Computed values

| Formula | Symmetry | Case | Theory | Remark | Work function [eV] |
|---|---|---|---|---|---|
| tetragonal AlCo8 | I4/mmm | (001) surface plane, 3.5 Å film | r2SCAN meta-GGA | - | 4.46 |
| tetragonal MgRh5Ti4 | P4/mmm | (110) surface plane, 8.8 Å film | optPBE-vdW | - | 4.40 |
| orthorhombic B2CoMo2 | Immm | (100) surface plane, 9.4 Å film | DFT (PBEsol) | - | 4.55 |
| IrGe | Pnma | (100) surface, 13.9 Å film | HISS+SOC | - | 4.93 |
| monoclinic In5Sn6 | C2/m | (110) surface plane, 10.8 Å film | HISS | - | 4.13 |
| ordered Hf0.8Ti0.2C | - | thin film exposing the (100) face, about 7 Å thick ({310} on the underlying cubic axes), with B for the outermost C | SOGGA | - | 3.86 |
| Zr2AlSi2 | Immm | (100) surface, 7.7 Å film | DFT-LDA | - | 4.45 |
| BaCuAlSi2 | I-4m2 | (100) surface, 8.7 Å film | r2SCAN meta-GGA | - | 3.28 |
| hexagonal Ge3Ir2Ti3 | P-62m | (10-10) surface plane, 6.1 Å film | HSE06 hybrid DFT | - | 4.53 |
| cubic BiInRh | F-43m | (110) surface plane, 6.8 Å film | DFT (PBEsol) | - | 4.34 |
| rhombohedral CIrV2 | R3m | (11-20) surface plane, 4.2 Å film | HSE06 hybrid DFT | - | 4.21 |
| cubic AlFeHfPt | F-43m | (110) surface plane, 6.6 Å film | HSE06 hybrid DFT | - | 4.48 |
| Zr2MoCu | - | (110) film, about 7 Å thick, with Zn for the outermost Cu | DFT-LDA | - | 4.03 |
| trigonal Mo3Nb4V2 | P-3m1 | (10-10) surface plane, 3.9 Å film | HSE06 hybrid DFT | - | 4.09 |
| PbSnSe2 | Cmmm | (100) surface, 10.6 Å film | DFT (PBEsol) | doubtful | 4.27 |
| orthorhombic HfSiW | Pnma | (100) surface plane, 6.9 Å film | DFT (PBEsol) | - | 3.50 |